Formula	Symmetry	System	Theory	Result	experimental value
Ga2GeO5	P-1	-	r²SCAN	cell volume per atom 10.6 A^3/atom	-
lanthanum iridium germanide (LaIrGe)	I41md	-	linear response in PBEsol	electron-phonon interaction constant λ 0.68	-
cesium silver oxide (CsAgO2)	Cmcm	-	r2SCAN+rVV10 with independent particles and HSE06's gap	independent-particle electronic dielectric constant 3.93; Abbe value 11.5; polarization-dependent absorption edge shift 0.20 eV; theoretical maximum solar cell efficiency for a film 500 nm thick 2.8 %; optical absorption coefficient α at 589 nm 0.00 per μm	-
NbNS	P21/m	-	r²SCAN	ε_inf 11.88	-
Li2CuNbSe4	P-42m	-	HSE	calculated band-gap energy 2.56 eV	-
MgTi3N4	R-3m	-	GGA-PBEsol	isochoric thermal pressure coefficient γ_V at 300 K calculated with PBEsol 6.28 MPa/K	-
magnesium metagermanate	R3c	-	r²SCAN	ρ 5.09 g cm⁻³; signed distance to the hull of all other phases (positive above) 79 meV/atom; cohesive energy of the solid 5.09 eV/atom	MgGeO3 (ilmenite, R-3): density 4.97 g/cm³
LiTl	Pm-3m	at: M	r2SCAN, harmonic	lowest Γ-point optical phonon frequency (r2SCAN, negative if imaginary) 251 1/cm; highest zone-centre mode frequency from r²SCAN, neglecting LO–TO splitting 251 1/cm; r2SCAN minimum phonon frequency ω_min over cell-doubling modes (< 0 if imaginary) 33 1/cm; largest imaginary phonon frequency (r2SCAN, given as negative, 0 if none) 0 1/cm; highest r2SCAN phonon frequency 280 1/cm; mode-averaged phonon frequency ω_avg from the r2SCAN meta-GGA 151 1/cm	-
YSeCl	P21/m	-	r2SCAN+D4	net magnetic moment μ 0.00 μ_B/atom	-
CaSn2Sb2Te	P4/nmm	-	r2SCAN, from the optical spectrum	plasma frequency ω_p of the free electrons 5.10 eV	-
Ge2P2S6	Pc	-	r2SCAN+rVV10	ρ 2.91 g cm⁻³; signed distance to the hull of all other phases (positive above) 19 meV/atom; cohesive energy of the solid 3.66 eV/atom	-
Na2Dy3O(BO3)3	Cm	-	r²SCAN	ε_inf 3.07; lowest zone-center optical phonon frequency 15 1/cm; wavenumber of the highest vibrational mode at the Brillouin zone center with TO–LO splitting 1459 1/cm	-